Computed values

Q: What does HSE06 give for tungsten on the silicon site near the SiO2/Si3N4 interface (1.2 Å into the amorphous SiO2 from interface 2, at a site bonded to 1 N + 3 O) (remark: one site in one model; this method missed its lab check)?
A: The (+1/0) charge transition level above the VBM of amorphous Si3N4 is 1.77 eV, the conduction band minimum of amorphous Si3N4 minus the (+1/0) charge transition level is 2.68 eV, the (+1/0) charge transition level above the VBM of amorphous SiO2 is 4.10 eV and the conduction band minimum of amorphous SiO2 minus the (+1/0) charge transition level is 3.37 eV.